Simulation summary

RaSr2PdO5 in Immm (-0.8% uniaxial strain along [010]) was studied in r²SCAN, where its mean atomic volume equals 15.6 Å³/atom.
Within rVV10, C10H4F2O2Te in Pnma is found to have a compression modulus of 14 GPa.
Within GGA-PBEsol, Pd2Ni2SnGe in C2/m is found to have a Debye temperature from elastic wave velocities of 245.2 K.
W2FePt9 in P4/mmm was studied in PET-OMat-S (machine-learned potential) (remark: without LO-TO splitting), where its highest-frequency Γ mode without LO–TO splitting equals 179 cm^-1.